Calculated properties

1. ScGe3Te6 (P21/m): r2SCAN+rVV10 magnetic moment per atom 0.00 Bohr magnetons per atom
2. LaGeBi (Cmcm), (130) surface plane: DFT-r2SCAN specific surface energy 0.71 J m⁻²
3. Ca3Co2Sn7 (Cmmm): DFT-r2SCAN enthalpy of formation -0.33 eV per atom
4. HgTi6N4 (Cmcm): r2SCAN+rVV10 elastic shear modulus 122 GPa, elastic modulus 309 GPa